First-principles data

Task: estimate the RPBE//rev-vdW-DF2 result for the surface reaction H2O(ads) + F(ads) → HF(ads) + OH(ads) on Mo(321) bearing 10.8 preadsorbed F per nm² (lateral cell area: 1.11 nm²) (remark: it binds differently on the clean surface).
Answer: energy of the transition state less that on the clean surface, both relative to the gas 1.68 eV

Task: estimate the rev-vdW-DF2 result for the reaction CH3CH2OH* → CH3CH2O* + H* on Ru(0001) precovered with 5.9 CH3 per nm² (1.02 nm² cell) (remark: this method missed its lab check on clean surfaces' barriers; it binds differently on the clean surface).
Answer: energy of the transition state less that on the clean surface, both relative to the gas 0.32 eV

Q: What does r2SCAN+rVV10//rev-vdW-DF2 give for the reaction Ir(acac)3* → Ir(acac)2* + acac* on Ir(111) precovered with 3.7 CH3 per nm² (1.61 nm² cell, acac: acetylacetonate) (remark: the same calculation in rev-vdW-DF2 missed its lab check on clean surfaces' barriers; the clean surface was searched harder than the layer; DFT didn't follow the whole path; the clean surface's value is doubtful)?
A: The energy of the transition state less that on the clean surface, both relative to the gas is 0.62 eV.

Q: What does rev-vdW-DF2 give for the reaction Rh(C2H4)2(acac)* → Rh(C2H4)(acac)* + C2H4* on Rh(211) precovered with 7.9 O per nm² (1.78 nm² cell, acac: acetylacetonate) (remark: this method missed its lab check on clean surfaces' barriers; the surface itself rearranges; DFT didn't follow the whole path; it binds differently on the clean surface)?
A: The energy of the transition state less that on the clean surface, both relative to the gas is 2.03 eV.